Simulation summary

Compound & Space group & Case & Functional & Median phonon MFP for thermal transport [nm] & Median phonon group velocity (heat-carrying modes) [km s⁻¹] & Median lifetime of heat-carrying phonons [ps] \\
\hline
Ag$_{2}$ScGaS$_{4}$ & I$\bar{4}$, no. 82 & temp. 300 K & r2SCAN meta-GGA & 7.7 & 1.4 & 5.3 \\